Within rSCAN, tetragonal pentatantalum trisilicide (+2.4% biaxial strain in the (001) plane) is found to have an average DOS within approximately ±0.4 eV of the Fermi level of 0.352 states/eV per atom, an energy relative to the unstrained structure of 24.04 meV atom⁻¹ and a mean in-plane stress (negative in compression) of 9.778 GPa.
Al6PNAs4 (space group Pmm2) was studied in PBEsol, where its average DOS within approximately ±0.4 eV of the Fermi level equals 0.032 states/eV per atom.
W2Ti2Se7Te (space group P3m1) was studied in vdW-DF-C09, where its average DOS within approximately ±0.4 eV of the Fermi level equals 0.319 states/eV per atom.
Ge5C7 (space group P3m1) (-3% biaxial strain in the (0001) plane) was studied in PBE, where its average DOS within approximately ±0.4 eV of the Fermi level equals 0.140 states/eV per atom.
NaMnVF6 (space group P42nm) (+1% biaxial strain in the (001) plane) was studied in LDA, where its average DOS within approximately ±0.4 eV of the Fermi level equals 0.460 states/eV per atom, its spin polarisation near the Fermi level equals 100 % and its max. atomic spin moment m_s equals 4.115 μ_B.
spinel ZnNi2O4 (+3.6% biaxial strain in the (111) plane, other dimensions held) was studied in PBE, where its average DOS within approximately ±0.4 eV of the Fermi level equals 0.516 states/eV per atom, its max. atomic spin moment m_s equals 0.961 μ_B and its mean in-plane stress (negative in compression) equals 12.19 GPa.
Within LDA, TiVCo2Si2 (space group Pmn21) (-1.5% biaxial strain in the (001) plane) is found to have an average DOS within approximately ±0.4 eV of the Fermi level of 0.814 states/eV per atom.
Within LDA, CoNiSi4 (space group C2/m) (-1.5% biaxial strain in the (010) plane) is found to have an average DOS within approximately ±0.4 eV of the Fermi level of 0.175 states/eV per atom, an energy relative to the unstrained structure of 6.300 meV atom⁻¹ and a mean in-plane stress (negative in compression) of -5.706 GPa.